We ran r2SCAN on Zn2LaAuTe4 in P2/m and found that its ⟨dNN⟩ (Zn site, 6-fold coordination) is 2.967 Å.

We ran PBEsol on ZnPtBi2O8 in P2/m and found that its ⟨dNN⟩ (Zn site, 6-fold coordination) is 2.082 Å.

We ran PBEsol on brannerite-type zinc metavanadate and found that its ⟨dNN⟩ (Zn site, 6-fold coordination) is 2.125 Å.

When ZnV2Se4 in C2/m is calculated with r2SCAN, the ⟨dNN⟩ (Zn site, 6-fold coordination) is 2.630 Å.